First-principles data

Formula, Case, Functional, Remark, Result
H diffusion along the Σ19 (116)[1-10] symmetric tilt grain boundary in bcc Mo, -, DFT (PBEsol), the same calculation in r2SCAN missed its lab check, energy of the substitutional H above the most stable state of H there 0.93 eV; energy of the interstitial H above the most stable state of H there 0.00 eV
Si-terminated bare CoSi2(111) surface (outermost trilayer Si-Co-Si), "surface Co atom (bonded to 7 Si, and to Sn of the adsorbate; 0.5 Å below the adsorbate-free surface's top heavy atom) beside reacted SnCl4 (split into Cl2Sn (on Co and Si) and 2 × Cl (on Co and Si)), adsorbate coverage of 0.91 per nm²", r2SCAN on r2SCAN+rVV10 geometries, other products may be lower, "Bader charge of Co (ground state) -1.12 e; Bader charge of Co (with the core hole, counting its charge) -0.84 e"
"regular As–As bond with a single additional Cl atom, near the Al2O3/As-terminated In0.5Ga0.5As(001) interface", "in the In0.5Ga0.5As, 1.2 Å away from interface 1 with Al2O3, top (001) face, arsenic termination", HSE06 hybrid DFT, one site in one model; one charge is only metastable; includes a wider rearrangement of the stack; this method missed its lab check, transition level above valence band of In0.5Ga0.5As (+2/+1) -0.26 eV
wet-etch cleavage of the Si-C bond of SiF3-CH2NH2 by HF2⁻ in water (cluster stand-in for an as-deposited or plasma-exposed low-k film), "plus 3 explicit H2O, etchant conc. 1 M, proceeding associatively", LC-ωPBE-D3(BJ)/SMD//B3LYP-D4, "this method missed its lab check; no saddle was found, so a constrained structure stands in for it", "Gibbs energy of the first transition state relative to the separated reactants (Si-F forms, 25 °C) 10.3 kJ/mol"